Simulation summary

With LDA, we obtain for monoclinic C4MnNS5 in C2/c (at 1 GPa) a theoretical energy gap of 1.09 eV.